Formula  Space group  System  Method  Remark  Result
tetragonal silicon dioxide  I-42d, no. 122  -  r2SCAN meta-GGA  -  magnetization M 0.00 μ_B/atom
hexagonal AlFe3Sc2(11-20) slab  P63/mmc, no. 194  -  r2SCAN meta-GGA  -  surface energy σ 1.95 J m-2
BiNb2O6  C2/m  -  r2SCAN meta-GGA  -  μ0M 0.00 T; modulus of the electron spin polarization P(EF) 0.00 %; energy advantage of parallel spin alignment over the best alternative arrangement -7 meV per magnetic atom
orthorhombic AgY3N  Cmcm, no. 63  -  HSE06 hybrid DFT  -  calculated E_gap 0.00 eV
tetragonal InCu2BSe4  I-4, no. 82  -  r2SCAN+rVV10  -  density 5.81 g/cm3; E_compound − E_competing phases 44 meV atom⁻¹; cohesive energy per atom 3.84 eV per atom
CaBi2S4  R-3m  -  a calculation of effective masses (r2SCAN on HSE06+D3's structure, without spin-orbit coupling)  or more  effective electron mass mn* in the direction of largest mass 50 mₑ
RuNbSb half-Heusler  -  -  HSE06 hybrid DFT  -  calculated E_gap 1.02 eV
rhombohedral V2TaC2  R3m, no. 160  without spin polarization  r2SCAN meta-GGA  -  mean atomic volume 11.1 Å³/atom
monoclinic Ga3ZnCa2  Cm, no. 8  -  r2SCAN meta-GGA  -  density 4.73 g/cm3; E_compound − E_competing phases 0 meV atom⁻¹; cohesive energy per atom 2.91 eV per atom; density of states at the Fermi energy 0.31 per eV per atom
monoclinic In2ZnAg2S5  Cm, no. 8  -  r2SCAN meta-GGA  -  magnetization M 0.00 μ_B/atom
Zn8Be7AuS16  P1  -  r2SCAN meta-GGA  the magnetic order is undecided  magnetization M 0.03 μ_B/atom
rhombohedral TiMgSr3O6  R-3c, no. 167  without spin polarization  r2SCAN meta-GGA  -  mean atomic volume 13.5 Å³/atom
triclinic Be3Hg12OSe15  P1, no. 1  without spin polarization  r2SCAN+rVV10  -  mean atomic volume 25.4 Å³/atom
monoclinic SnGa2MgN4  Pc, no. 7  neutral vacancy on the N sublattice (V_N)  r2SCAN meta-GGA  unsure  net magnetic moment of the vacancy supercell relative to the pristine supercell 0.00 μ_B
cubic ScCoTe  F-43m, no. 216  -  HSE06 hybrid DFT  -  calculated E_gap 1.30 eV
tetragonal Pd3Mn2  I4/mmm, no. 139  -  r2SCAN meta-GGA  -  average formation energy E_f for a vacancy set 1.41 eV
rhombohedral TbRbO2  R-3m, no. 166  -  r2SCAN meta-GGA  -  enthalpy of formation -2.96 eV per atom
Sr2Sn  Pnma  (010) surface  HSE06, as a correction to r2SCAN+rVV10  -  ionization potential from the HSE06 hybrid functional 3.05 eV; EA (HSE06) 2.52 eV
triclinic TaMnO4(111) slab  P-1, no. 2  -  r2SCAN meta-GGA  -  surface energy σ 0.75 J m-2
orthorhombic SnAl2MgN4  Pmn21, no. 31  -  r2SCAN meta-GGA  -  B0 169 GPa
triclinic IrIn32Hg7Se24(10-1) slab  P1, no. 1  -  r2SCAN+rVV10  -  surface energy σ 0.46 J m-2
anti-Ruddlesden–Popper Bi2Ca4O(001) slab  -  -  the study of adsorption in HSE06 (starting from r2SCAN+rVV10's structures)  at this coverage  energy of hydrogen adsorption with the Heyd–Scuseria–Ernzerhof (HSE06) functional 1.17 eV
tetragonal Sn2CuPd6(100) slab  P42/mnm, no. 136  -  r2SCAN meta-GGA  -  surface energy σ 1.46 J m-2
tetragonal Sn2AgSc  P4/mmm, no. 123  -  r2SCAN meta-GGA  -  rigidity modulus 20 GPa; tensile modulus 55 GPa
tetragonal Fe3B2(211) slab  P4/mbm, no. 127  -  r2SCAN meta-GGA  -  surface energy σ 2.66 J m-2
orthorhombic Nb8Ta3BiO28F4  Cmmm, no. 65  -  HSE06 hybrid DFT  -  calculated E_gap 3.37 eV
InB3O6  C2  -  G0W0 from r2SCAN, before the exciton  -  calculated G0W0 band gap without excitonic effects 6.73 eV
ScHO  R-3m  -  vdW-DF3-opt2  -  magnetization M 0.00 μ_B/atom
triclinic Ta16Ni7AgO48  P-1, no. 2  -  r2SCAN+U  -  mean atomic volume 11.4 Å³/atom
Ag2CdSnSeS3  Cm  neutral Se vacancy, Se-rich  r2SCAN+rVV10  -  E_f 1.62 eV
orthorhombic HfY2N3  Immm, no. 71  -  r2SCAN meta-GGA  -  magnetization M 0.00 μ_B/atom
tetragonal ordered Hf0.75Ti0.25O2  I-42m, no. 121  -  G0W0 with the Bethe-Salpeter equation (from r2SCAN)  -  lowest direct excitonic transition energy from G₀W₀ and the Bethe–Salpeter equation 4.93 eV; calculated excitonic binding energy entering the optical bandgap 0.87 eV